Simulation summary

With r2SCAN + T-matrix and Boltzmann transport, we obtain for the point defect W_Si in 3C-SiC (F-43m) (defect charge +2, concentration 1e20 cm⁻³, carrier-phonon scattering not included) (remark: this method missed its lab check on dopants that give free carriers) a lattice thermal conductivity at 300 K (with only the defect's mass change) of 178 W/(m K).